DFT results

crystal; case; theory; remark; distance between the chromium solute and its closest carbon neighbor [Å]; distance between the chromium solute and its closest copper neighbor [Å]; distance between the chromium solute and its closest silicon neighbor [Å]; Q_Bader(Cr solute) [e]; μ_Hirshfeld(Cr solute) [μ_B]; Voronoi volume V_V of solute Cr [Å³]
Cr at the coincidence interface of Cu(111) with Si-terminated 3C-SiC(111); most stable site, one solute atom per 0.72 nm², matched at 13:9 surface cells, rotated by 13.9°, SiC strained by -1.4% and -1.4%; DFT-r2SCAN; an idealized interface, with no sites tried inside the SiC; 2.41; 2.54; 2.55; 0.79; 3.15; 12.6